First-principles data

Crystal, Symmetry, System, Functional, Remark, ²⁷Al quadrupolar coupling constant [MHz], Voronoi spin population of the atom [electrons]
wurtzite AlN, P63mc, "interstitial Al, charge +2, spin 1/2, about C3v symmetry, nucleus: Al with 4 N at 1.83 to 2.21 Å and 1 Al at 2.41 Å, 2.41 Å from the atom with the most spin, mean of 3 alike", DD-PBE0 on HSE06 geometries, this charge is never the stable one, 18.3, 0.044
alpha-aluminium oxide, -, "arsenic dopant on an aluminum site, charge -1, spin 1/2, about C3 symmetry, nucleus: Al with 6 O at 1.79 to 1.99 Å, 3.94 Å from the atom with the most spin, mean of 3 alike", PBEsol on HSE06 geometries, -, -5.33, 0.001
C, Fd-3m, "Al on C's site, charge 0, spin 1/2, about C3v symmetry, nucleus: Al with 4 C at 1.77 to 1.84 Å, part of the defect, 1.84 Å from the atom with the most spin", r2SCAN on HSE06 geometries, -, 18.4, 0.051